First-principles data

- tetragonal CuGa3P2S2 (P-4m2, #115): r2SCAN formation energy -0.61 eV per atom
- NbNiGe (P4/nmm): PBEsol formation energy -0.52 eV per atom
- orthorhombic CaGa2O4 (calcium gallate) (Cmcm, #63): PBEsol formation energy -2.26 eV per atom
- cubic AuGaHf (F-43m, #216): RPA@r²SCAN formation energy -0.46 eV per atom
- tetragonal As2CoLaRu (I-4m2, #119): r2SCAN formation energy -0.78 eV per atom
- tetragonal BaF4Hg (P4/mmm, #123): LDA formation energy -2.78 eV per atom
- Ba2TaSnO6 (P4/mmm): HSE06 formation energy -2.59 eV per atom
- monoclinic Ag3BiTe4 (C2/m, #12): MACE-MPA-0 (machine-learned potential) formation energy -0.10 eV per atom